r²SCAN predicts that Sn-119 Mossbauer data on SrCuSn6 in P4/mmm has a site-averaged isomer shift δIS (CaSnO3 or SnO2 reference) of 2.65 mm/s.

r2SCAN+rVV10 gives Sn-119 Mossbauer data on RbSn4S8 in C2/m a site-averaged isomer shift δIS (CaSnO3 or SnO2 reference) of 1.48 mm/s.

r²SCAN gives Sn-119 Mossbauer data on Ni12AlSn3 in P4/mmm a site-averaged isomer shift δIS (CaSnO3 or SnO2 reference) of 1.41 mm/s.

r²SCAN gives Sn-119 Mossbauer data on Y3PtSn2 in Pnma a site-averaged isomer shift δIS (CaSnO3 or SnO2 reference) of 1.74 mm/s.

r2SCAN+rVV10 predicts that Sn-119 Mossbauer data on Sn5Te7 in P-3m1 has a site-averaged isomer shift δIS (CaSnO3 or SnO2 reference) of 2.73 mm/s.

r²SCAN gives Sn-119 Mossbauer data on Ca3Ag4Sn7 in C2/m a site-averaged isomer shift δIS (CaSnO3 or SnO2 reference) of 2.24 mm/s.

r²SCAN gives Sn-119 Mossbauer data on RbKAl2Sn2 in P4mm a site-averaged isomer shift δIS (CaSnO3 or SnO2 reference) of 2.05 mm/s.

r²SCAN gives Sn-119 Mossbauer data on Ca2Rh3PdSn4 in P-4m2 a site-averaged isomer shift δIS (CaSnO3 or SnO2 reference) of 1.70 mm/s.

r²SCAN predicts that Sn-119 Mossbauer data on La2Pt3InSn4 in P-4m2 has a site-averaged isomer shift δIS (CaSnO3 or SnO2 reference) of 1.66 mm/s.

r²SCAN gives Sn-119 Mossbauer data on Ba2Rh4Sn3Sb in P-4m2 a site-averaged isomer shift δIS (CaSnO3 or SnO2 reference) of 1.84 mm/s.

r²SCAN predicts that Sn-119 Mossbauer data on Os3Sn7 in Im-3m has a site-averaged isomer shift δIS (CaSnO3 or SnO2 reference) of 1.89 mm/s.

r²SCAN predicts that Sn-119 Mossbauer data on Y3Co8Sn4 in P6_3mc has a site-averaged isomer shift δIS (CaSnO3 or SnO2 reference) of 1.53 mm/s.

r²SCAN gives Sn-119 Mossbauer data on Ba3Ag4Sn4 in Immm a site-averaged isomer shift δIS (CaSnO3 or SnO2 reference) of 1.98 mm/s.

r²SCAN predicts that the 119Sn Mössbauer spectrum of Ba2Sn8Bi in P-1 has a site-averaged isomer shift δIS (CaSnO3 or SnO2 reference) of 2.51 mm/s.

r²SCAN gives Sn-119 Mossbauer data on La2TiPt4Sn3 in P-4m2 a site-averaged isomer shift δIS (CaSnO3 or SnO2 reference) of 1.50 mm/s.

r²SCAN gives Sn-119 Mossbauer data on Ag2Sn3Se6 in C2/m a site-averaged isomer shift δIS (CaSnO3 or SnO2 reference) of 2.42 mm/s.

r2SCAN+rVV10 predicts that the 119Sn Mössbauer spectrum of Sn5GeSe6 in C2/m has a site-averaged isomer shift δIS (CaSnO3 or SnO2 reference) of 3.67 mm/s.

r²SCAN gives Sn-119 Mossbauer data on Ca2Pd4AgSn3 in P-4m2 a site-averaged isomer shift δIS (CaSnO3 or SnO2 reference) of 1.81 mm/s.

r²SCAN gives the 119Sn Mössbauer spectrum of Ba2CuGa3Sn4 in P-4m2 a site-averaged isomer shift δIS (CaSnO3 or SnO2 reference) of 2.15 mm/s.

r²SCAN gives Sn-119 Mossbauer data on Ti2Mo4Sn3C3 in C2/c a site-averaged isomer shift δIS (CaSnO3 or SnO2 reference) of 1.94 mm/s.

r²SCAN gives the 119Sn Mössbauer spectrum of BaSn2 in P63/mmc a site-averaged isomer shift δIS (CaSnO3 or SnO2 reference) of 2.18 mm/s.

r²SCAN gives Sn-119 Mossbauer data on Y3Au2Sn4 in C2/m a site-averaged isomer shift δIS (CaSnO3 or SnO2 reference) of 1.85 mm/s.

r²SCAN predicts that Sn-119 Mossbauer data on In12Ga2Sn5 in C2/m has a site-averaged isomer shift δIS (CaSnO3 or SnO2 reference) of 2.67 mm/s.

r2SCAN+rVV10 predicts that Sn-119 Mossbauer data on BaMnSnSe4 in Fdd2 has a site-averaged isomer shift δIS (CaSnO3 or SnO2 reference) of 1.57 mm/s.

r²SCAN gives Sn-119 Mossbauer data on CsRb3Mg2Sn2 in Pm a site-averaged isomer shift δIS (CaSnO3 or SnO2 reference) of 2.08 mm/s.

r²SCAN predicts that Sn-119 Mossbauer data on La3RhSn2 in Pnma has a site-averaged isomer shift δIS (CaSnO3 or SnO2 reference) of 1.86 mm/s.

r²SCAN predicts that Sn-119 Mossbauer data on La2Ir4ZnSn3 in P-4m2 has a site-averaged isomer shift δIS (CaSnO3 or SnO2 reference) of 1.53 mm/s.

r2SCAN+rVV10 gives Sn-119 Mossbauer data on InSn4Se5 in Immm a site-averaged isomer shift δIS (CaSnO3 or SnO2 reference) of 3.65 mm/s.

r2SCAN+rVV10 gives Sn-119 Mossbauer data on Cs2Sn3I8 in C2/m a site-averaged isomer shift δIS (CaSnO3 or SnO2 reference) of 4.04 mm/s.

r²SCAN gives Sn-119 Mossbauer data on LaAu2Sn3 in C2/m a site-averaged isomer shift δIS (CaSnO3 or SnO2 reference) of 2.22 mm/s.

r²SCAN gives the 119Sn Mössbauer spectrum of Ni3Sn2 in R-3m a site-averaged isomer shift δIS (CaSnO3 or SnO2 reference) of 1.67 mm/s.

r²SCAN predicts that Sn-119 Mossbauer data on SrLaSn6 in P4/mmm has a site-averaged isomer shift δIS (CaSnO3 or SnO2 reference) of 2.54 mm/s.